DFT results

Task: estimate the r2SCAN+rVV10 result for the reaction O-H* + HfCl4 → O-HfCl3* + HCl at a full inhibitor layer of benzoic acid (bound by PhCOOH + OH* → C7H5O2* + H2O; 5.0 per nm²), less one molecule per cell, on a-HfO<sub>2</sub> (6.7 OH/nm²) (surface cell area 1.19 nm²) (remark: not checked against measurements; a higher saddle may lie on the way; a surface atom is drawn up, over an unknown barrier; an unconfirmed saddle; one patch of a glass that a learned potential made; the inhibitors move aside, over an unknown barrier).
Answer: E<sub>TS</sub> − E(separated reactants) 0.20 eV, reaction barrier from the adsorbed state 0.73 eV and transition-state energy difference between the inhibited and uninhibited surfaces (inhibited − uninhibited, each at its best site) 1.84 eV

Q: What does transition-state theory on r2SCAN+rVV10 give for the reaction MoO2Cl2 → MoO2Cl2* (between the inhibitors) at a full inhibitor layer of 2,2,6,6-tetramethyl-3,5-heptanedione (enol) (bound by Hthd → C11H19O2* + ½ H2; 1.7 per nm²) on pristine TiN(100) (in-plane cell area 1.78 nm², pressure of the gas 10 Pa) (remark: not checked against measurements; from a constrained structure, not a true saddle; its electronic state is in doubt; the adsorbed precursor is ionized, so this holds only at about one per cell; the top may be a constrained point on the way into the layer; with estimated vibrations)?
A: The log₁₀ of the Arrhenius prefactor for the surface reaction starting from the adsorbed state, in s⁻¹, at 400 °C is 12.2 and the log10 k<sub>fwd</sub> (k<sub>fwd</sub> in s⁻¹, adsorbed reactant) at 400 °C is 10.2.